Simulation summary

PBE gives V4CoP in P4/mcc a formation energy of -0.39 eV per atom.

WC predicts that NbO$_{4}$Ti in P-4m2 (remark: doubtful: it includes the strain energy of another functional's geometry) has a formation energy of -2.75 eV per atom.

Measurements on HfO2 (P21/c) find a formation enthalpy of -1144.7 kJ/mol (monoclinic, 298 K). revPBE predicts that m-hafnium oxide has a formation energy of -3.39 eV per atom.

rev-vdW-DF2 predicts that Mo$_{3}$Se$_{5}$Te$_{3}$V in P3m1 has a formation energy of -0.51 eV per atom.

PBE+U gives Co$_{3}$FeO$_{16}$P$_{4}$ in Pm a formation energy of -2.14 eV per atom.

PBE predicts that Cs$_{2}$F$_{3}$GaI$_{3}$Tl in R3m has a formation energy of -1.50 eV per atom.

PBEsol predicts that AlPdZn in F-43m has a formation energy of -0.40 eV per atom.

r2SCAN+D3(BJ) gives GeSeSnTe in P-6m2 a formation energy of -0.14 eV per atom.

Experiment gives FeAs (Pnma) a formation enthalpy of -43.51 kJ/mol (westerveldite, 298.15 K). r2SCAN+rVV10 predicts that westerveldite (iron arsenide) (remark: doubtful: it includes the strain energy of another functional's geometry) has a formation energy of -0.14 eV per atom.

rVV10 predicts that AuO$_{2}$ (gold dioxide) in Fd-3m has a formation energy of 0.22 eV per atom.

r2SCAN gives AlGa$_{3}$In$_{2}$N$_{6}$ in P3m1 a formation energy of -0.53 eV per atom.

MACE-MPA-0 (machine-learned potential) predicts that AsMnSbTi in P3m1 has a formation energy of -0.41 eV per atom.

When RbBr (Fm-3m) is measured, the formation enthalpy is -394.6 kJ/mol (cubic, 298 K). WC predicts that rocksalt rubidium bromide in Fm-3m has a formation energy of -1.86 eV per atom.

optB86b-vdW predicts that GeSiTiZr in Pmm2 (remark: doubtful: it includes the strain energy of another functional's geometry) has a formation energy of -0.56 eV per atom.

PBEsol predicts that Al$_{2}$BiLuO$_{6}$ in P4/mmm has a formation energy of -2.68 eV per atom.

LDA predicts that InN$_{4}$ScY$_{2}$ in R3m has a formation energy of -1.60 eV per atom.

PBE gives AgIn in P-6m2 a formation energy of 0.02 eV per atom.

PBE predicts that TiNb7N8 in P2/m (remark: doubtful: it includes the strain energy of another functional's geometry) has a formation energy of -1.08 eV per atom.

MACE-MPA-0 (machine-learned potential) predicts that S$_{6}$SnSr$_{2}$V in P-3m1 has a formation energy of -1.04 eV per atom.

PBE predicts that Ti4W2AlSn in R-3m has a formation energy of -0.20 eV per atom.

r2SCAN gives GeIr$_{3}$PdSi$_{3}$ in Pm a formation energy of -0.62 eV per atom.

PBE gives BaCaTi₂O₆ in #160 a formation energy of -3.08 eV per atom.

PET-OMat-S+D3(BJ) (machine-learned potential) predicts that S$_{8}$SnTiZr$_{2}$ in C2/c has a formation energy of -1.26 eV per atom.

r2SCAN gives F$_{3}$HgSr in R3c (remark: doubtful: it includes the strain energy of another functional's geometry) a formation energy of -2.76 eV per atom.